- amorphous SiO2 with 4.1 OH per nm², reaction [C2H3O2]* + TiCl4 → Cl* + [C2H3O2]TiCl3 at a full inhibitor layer of acetic acid (bound by AcOH + OH* → C2H3O2* + H2O; 3.4 per nm²), less one molecule per cell,, 1.45 nm² cell, gas at 10 Pa: transition-state theory on optB88-vdW//r²SCAN+rVV10 (remark: not checked against measurements; an unconfirmed saddle; one patch of a glass that a learned potential made; the slab has a lower form; with estimated vibrations) log10 of the forward rate constant from the adsorbed state (s⁻¹) at 250 °C -0.2